the second transition state in the aqueous cleavage of the Si-Ge bond of SiH2(OH)-GeH3 (a cluster model of SiGe) by OH⁻ with N(CH3)4⁺, 3 further explicit waters, etchant at 1 mol/L, its parts already together, associative path; at this point: Si-Ge breaks by ωB97M-V/SMD//B3LYP-D4 => WBI of the Si–Ge bond to the leaving group 0.57, IAO partial charge of the central Si 1.15 e, IAO charge on the leaving Ge -0.13 e